Simulation summary

When the short-circuited TiN(111)/Pca2_1-Hf0.5Zr0.5O2(001)/TiN(111) heterostructure with each electrode terminated by its N plane (8 cation planes thick, ordered alloy, rock-salt TiN strained to fit the film, abrupt single-domain model, polarization counted from cubic fluorite, with 1/2 H added for each outermost cation at its top interface, polarized toward the top interface, planes counted from the interface that the polarization points away from) is calculated with r2SCAN+rVV10 (remark: not checked against measurements; an electrode reconstructed), the local density of states at the Fermi energy in cation plane 1 is 0.00032 per eV per cation, the local density of states at the Fermi energy in cation plane 2 is 1.7e-05 per eV per cation, the local density of states at the Fermi energy in cation plane 3 is 1.4e-06 per eV per cation, the local density of states at the Fermi energy in cation plane 4 is 1.1e-06 per eV per cation, the local density of states at the Fermi energy in cation plane 5 is 1.2e-05 per eV per cation and the local density of states at the Fermi energy in cation plane 6 is 0.00013 per eV per cation. We ran r2SCAN+rVV10 on a wurtzite Al0.67Sc0.33N(0001) film sandwiched between two Pt(111) electrodes under short-circuit boundary conditions (8 cation planes thick, ordered alloy with zigzag chains of the rarer cation, fcc Pt strained to fit the film, single domain, with In in place of all the outermost cations at its top interface, polarized toward the top interface, planes counted from the interface that the polarization points away from) (remark: not checked against measurements) and found that its local density of states at the Fermi energy in cation plane 1 is 0.021 per eV per cation, its local density of states at the Fermi energy in cation plane 2 is 0.0023 per eV per cation, its local density of states at the Fermi energy in cation plane 3 is 0.00037 per eV per cation, its local density of states at the Fermi energy in cation plane 4 is 0.00024 per eV per cation, its local density of states at the Fermi energy in cation plane 5 is 0.00082 per eV per cation and its local density of states at the Fermi energy in cation plane 6 is 0.0023 per eV per cation. When a shorted capacitor of wurtzite Al0.86Sc0.14N (0001) between Nb-ended NbN(111) electrodes (8 cation planes thick, ordered alloy with zigzag chains of the rarer cation, rock-salt NbN strained to fit the film, abrupt single-domain model, planes counted from the interface that the polarization points away from) is calculated with r2SCAN+rVV10 (remark: not checked against measurements), the local density of states at the Fermi energy in cation plane 1 is 0.018 per eV per cation, the local density of states at the Fermi energy in cation plane 2 is 0.0013 per eV per cation, the local density of states at the Fermi energy in cation plane 3 is 0.00014 per eV per cation, the local density of states at the Fermi energy in cation plane 4 is 2.5e-05 per eV per cation, the local density of states at the Fermi energy in cation plane 5 is 5.6e-05 per eV per cation and the local density of states at the Fermi energy in cation plane 6 is 0.00060 per eV per cation. We ran r2SCAN+rVV10 on FE Hf0.5Zr0.5O2(111) (Pca2_1) between (111)-oriented platinum plates with no voltage across them (tFE = 10 cation layers, ordered cations, fcc-Pt strained to the FE lattice, abrupt monodomain model, P vs. cubic fluorite, layer 1 at the interface P points away from) (remark: not checked against measurements; an electrode reconstructed) and found that its local density of states at the Fermi energy in cation plane 1 is 0.028 per eV per cation, its local density of states at the Fermi energy in cation plane 2 is 0.0018 per eV per cation, its local density of states at the Fermi energy in cation plane 3 is 9.1e-05 per eV per cation, its local density of states at the Fermi energy in cation plane 4 is 5e-06 per eV per cation, its local density of states at the Fermi energy in cation plane 5 is 2.9e-07 per eV per cation and its local density of states at the Fermi energy in cation plane 6 is 3.5e-07 per eV per cation. We ran r2SCAN+rVV10 on the HfN/ZnO/HfN stack in short circuit ((0001)-oriented wurtzite film, Hf-terminated (111) electrodes) (8 cation planes thick, rock-salt HfN strained to fit the film, single domain, planes counted from the interface that the polarization points away from) (remark: not checked against measurements; an interface reacted) and found that its local density of states at the Fermi energy in cation plane 1 is 0.23 per eV per cation, its local density of states at the Fermi energy in cation plane 2 is 0.013 per eV per cation, its local density of states at the Fermi energy in cation plane 3 is 0.0011 per eV per cation, its local density of states at the Fermi energy in cation plane 4 is 9.2e-05 per eV per cation, its local density of states at the Fermi energy in cation plane 5 is 0.00046 per eV per cation and its local density of states at the Fermi energy in cation plane 6 is 0.0065 per eV per cation. When a ferroelectric Pca2_1 HfO2(111) film sandwiched between Ru(0001) electrodes under short-circuit conditions (6 cation planes thick, hcp Ru strained to fit the film, abrupt single-domain model, polarization counted from cubic fluorite, with 1/2 O added and 1/2 H added for each outermost cation at its top interface, polarized away from the top interface, planes counted from the interface that the polarization points away from) is calculated with r2SCAN+rVV10 (remark: not checked against measurements), the local density of states at the Fermi energy in cation plane 1 is 0.016 per eV per cation, the local density of states at the Fermi energy in cation plane 2 is 0.00077 per eV per cation, the local density of states at the Fermi energy in cation plane 3 is 5.9e-05 per eV per cation, the local density of states at the Fermi energy in cation plane 4 is 0.00029 per eV per cation, the local density of states at the Fermi energy in cation plane 5 is 0.0053 per eV per cation and the local density of states at the Fermi energy in cation plane 6 is 0.12 per eV per cation. When a shorted capacitor of polar (Pca21) ZrO2 (111) between Ru(0001) electrodes (6 cation planes thick, hcp Ru strained to fit the film, abrupt single-domain model, polarization counted from cubic fluorite, polarized from bottom to top, with one O vacancy just above cation plane 4 from the bottom (by its place in the cubic fluorite), on a site that is threefold in the bulk, one per 46 Å², neutral cell, planes counted from the interface that the polarization points away from) is calculated with r2SCAN+rVV10 (remark: not checked against measurements), the local density of states at the Fermi energy in cation plane 1 is 0.090 per eV per cation, the local density of states at the Fermi energy in cation plane 2 is 0.0061 per eV per cation, the local density of states at the Fermi energy in cation plane 3 is 0.018 per eV per cation, the local density of states at the Fermi energy in cation plane 4 is 0.32 per eV per cation, the local density of states at the Fermi energy in cation plane 5 is 0.11 per eV per cation and the local density of states at the Fermi energy in cation plane 6 is 0.13 per eV per cation. We ran r2SCAN+rVV10 on a ferroelectric Pca2_1 HfO2(001) film sandwiched between Pt(110) electrodes under short-circuit conditions (8 cation planes thick, fcc Pt strained to fit the film, abrupt single-domain model, polarization counted from cubic fluorite, polarized from bottom to top, with one O moved from the film's outermost layer into the electrode at the top interface, one per 79 Å², neutral cell, planes counted from the interface that the polarization points away from) (remark: not checked against measurements; the electrode is strained by up to 6.2%; an electrode reconstructed; the defect may be spread over several sites) and found that its local density of states at the Fermi energy in cation plane 1 is 0.037 per eV per cation, its local density of states at the Fermi energy in cation plane 2 is 0.0032 per eV per cation, its local density of states at the Fermi energy in cation plane 3 is 0.00018 per eV per cation, its local density of states at the Fermi energy in cation plane 4 is 1.5e-05 per eV per cation, its local density of states at the Fermi energy in cation plane 5 is 2.7e-05 per eV per cation and its local density of states at the Fermi energy in cation plane 6 is 0.00032 per eV per cation.